Computed values

| Compound | Functional | Remark | Reaction energy relative to isolated adsorbed species, without coadsorbate interactions [eV] |
|---|---|---|---|
| elementary step NH2N* + * → NHN* + H* on Ru(10-15) | r2SCAN+rVV10//rev-vdW-DF2 | not checked against measurements | -0.93 |